At the r2SCAN level, a Zn atom (bonded to 4 O; 3.64 Å from the defect) at interstitial H (charge -1; as H on metal; nearest metals Ga at 1.7 Å, Zn at 1.7 Å, Zn at 3.4 Å, In at 3.6 Å and Zn at 3.6 Å) in InGaZnO4 in a low-density amorphous state at 4.75 g/cm³ (remark: such values missed their lab check; a learned potential made the glass; usually not the lowest form at this charge) shows a C_Q(⁶⁷Zn) of -8.0 MHz and a quadrupolar asymmetry parameter η_Q of 0.39.